Calculated properties

| Formula | Space group | Case | Functional | DOS within ~0.2 eV of EF [states/eV per atom] |
|---|---|---|---|---|
| ordered Tl2Se2.5Te0.5 | I4/m | under 2 GPa | DFT-r2SCAN | 0.505 |